Calculated properties

An O atom (bonded to 2 Ga and 1 Zn; 2.77 Å from the defect) at an O vacancy holding two H (charge 0; as two H on metals; the missing O was bonded to 1 In, 1 Ga and 1 Zn; nearest metals Zn at 1.8 Å, Ga at 2.1 Å, In at 2.6 Å, Ga at 3.1 Å and Ga at 3.2 Å) in amorphous phase of In-Ga-Zn-O with 1:2:1 cation stoichiometry was studied in LAK on r2SCAN geometries (remark: such values missed their lab check; a learned potential made the glass), where its ¹⁷O quadrupole coupling C_Q (eQV_zz/h) equals 4.87 MHz.